According to DFT (r2SCAN), NaNbO₂(OH)₂ (space group No. 7) has a density of 3.66 g/cm³, an energy above competing phases of 62 meV/atom and a cohesive energy of 4.99 eV/atom.
According to r2SCAN+rVV10, IrAsS (space group No. 31) has a density of 9.87 g/cm³, an energy above competing phases of 43 meV/atom and a cohesive energy of 5.25 eV/atom. In the lab, IrAsS (pyrite type, Pa-3) shows a density of 10.23 g/cm³ (298 K, X-ray density).
At the DFT (r2SCAN) level, SrHgSbH (space group No. 129) shows a density of 7.36 g/cm³ and a states at Fermi level of 0.16 per eV per atom.
According to DFT (r2SCAN), ScZrAl (space group No. 194) has a density of 4.30 g/cm³, an energy above competing phases of 38 meV/atom, a cohesive energy of 4.80 eV/atom and a states at Fermi level of 0.56 per eV per atom.
According to r2SCAN+rVV10, MgNbC₂O₅ (space group No. 12) has a density of 3.23 g/cm³, an energy above competing phases of 276 meV/atom and a cohesive energy of 6.25 eV/atom.
According to r2SCAN+rVV10, BaSeS₂ (space group No. 113) has a density of 4.58 g/cm³, an energy above competing phases of -9 meV/atom and a cohesive energy of 4.08 eV/atom.
According to r2SCAN+rVV10, HgCl (space group I4/mmm) has a density of 7.32 g/cm³, an energy above competing phases of -86 meV/atom and a cohesive energy of 1.77 eV/atom. Measurements on HgCl (I4/mmm) find a density of 7.15 g/cm³ (tetragonal, 293 K) and a cohesive energy of 631.21 kJ/mol for Hg2Cl2, or 1.6355 eV per atom (298 K).
According to r2SCAN+rVV10, SrIr₂Si₂ (space group No. 139) has a density of 9.96 g/cm³, an energy above competing phases of -127 meV/atom, a cohesive energy of 6.30 eV/atom and a states at Fermi level of 0.24 per eV per atom.
According to DFT (r2SCAN), K₂PdH₃ (space group No. 71) has a density of 3.07 g/cm³, a cohesive energy of 2.43 eV/atom and a states at Fermi level of 0.136 per eV per atom.
At the DFT (r2SCAN) level, AlVO4 (space group P-1) shows a density of 2.72 g/cm³ and a cohesive energy of 6.11 eV/atom.
According to r2SCAN+rVV10, RbBF4 (space group Cmcm) has a density of 2.75 g/cm³ and a cohesive energy of 5.03 eV/atom.
According to DFT (PBE), skutterudite BaPt₄Ge₁₂ has a density of 8.73 g/cm³, an energy above competing phases of -1 meV/atom, a cohesive energy of 4.42 eV/atom and a states at Fermi level of 0.51 per eV per atom.